First-principles data

compound  space group  system  functional  result
4H-SiC  P63mc  Nb replacing C, on the 2a site with 4 Si neighbours at a mean 1.89 Å  DD-RSH-CAM  distance from the Nb atom to its nearest neighbour, Si (charge 0) 2.25 Å; displacement of the Nb atom from the lattice site (charge 0) 1.02 Å; distance from the Nb atom to its nearest neighbour, C (charge -1) 2.25 Å; displacement of the Nb atom from the lattice site (charge -1) 1.00 Å
Si  -  substitutional Nb dopant  DFT-HSE06  distance from the Nb atom to its nearest neighbour, Si (charge +1) 2.45 Å; displacement of the Nb atom from the lattice site (charge +1) 0.87 Å; distance from the Nb atom to its nearest neighbour, Si (charge 0) 2.44 Å; displacement of the Nb atom from the lattice site (charge 0) 0.67 Å; distance from the Nb atom to its nearest neighbour, Si (charge -1) 2.45 Å; displacement of the Nb atom from the lattice site (charge -1) 0.13 Å